First-principles data

crystal; case; method; remark; reaction energy (electronic) [eV]; Gibbs free energy change at 200 °C for gaseous reactants and products each at 1 bar [eV]; Gibbs free energy change at 300 °C for gaseous reactants and products each at 1 bar [eV]; Gibbs free energy change at 400 °C for gaseous reactants and products each at 1 bar [eV]
reaction Ni(dmap)2(g) + 6 SiH2Cl2(g) → NiSi2(s) + 2 CH3N(CH3)CH2C(CH3)O(g) + 4 SiHCl3(g) + 5 H2(g); dmap: 1-dimethylamino-2-propoxide; RPBE//rev-vdW-DF2; this method missed its lab check, putting depositions too far uphill; -0.81; -3.87; -4.41; -4.96
reaction Ru(dmbd)(CO)3(g) + 3 H2(g) → Ru(s) + 2 C2H4(g) + 3 CO(g) + 2 CH4(g); dmbd: 2,3-dimethylbutadiene; optB88-vdW//rev-vdW-DF2; this method missed its lab check, putting depositions too far uphill; 1.66; -0.60; -1.10; -1.58
the reaction Mo(acac)3(g) + 6 O3(g) → Mo(s) + 9 CO2(g) + 6 CO(g) + 21/2 H2(g); acac: acetylacetonate; r2SCAN+rVV10//rev-vdW-DF2; this method missed its lab check, putting depositions too far uphill; -33.34; -47.42; -49.90; -52.39
reaction RhH(PF3)4(g) + 9/4 O2(g) → Rh(s) + 4 POF3(g) + 1/2 H2O(g); -; optB88-vdW//rev-vdW-DF2; this method missed its lab check, putting depositions too far uphill; -10.40; -10.94; -11.07; -11.18
reaction IrF6(g) + B2H6(g) → Ir(s) + 2 BF3(g) + 3 H2(g); -; RPBE//rev-vdW-DF2; this method missed its lab check, putting depositions too far uphill; -11.62; -13.69; -14.06; -14.43
reaction 2 Ni(dmap)2(g) + 2 Si2Cl6(g) → Ni2Si(s) + 4 CH3N(CH3)CH2C(CH3)O(g) + 3 SiCl4(g) + 2 H2(g); dmap: 1-dimethylamino-2-propoxide; optB88-vdW//rev-vdW-DF2; this method missed its lab check, putting depositions too far uphill; 0.72; -4.31; -5.20; -6.09
reaction Pt(MeCp)(CH3)3(g) + SiH4(g) → PtSi(s) + cyclo[C(CH2)CHCHCHCH](g) + 3/2 C2H4(g) + 4 H2(g); -; rev-vdW-DF2; this method missed its lab check, putting depositions too far uphill; 0.08; -3.07; -3.61; -4.16
the reaction Nb(N(CH3)2)5(g) + 2 SiH3N(CH3)2(g) → NbSi2(s) + 7 CH3NCH2(g) + 13/2 H2(g); -; optB88-vdW//rev-vdW-DF2; this method missed its lab check, putting depositions too far uphill; 8.06; -0.27; -1.72; -3.19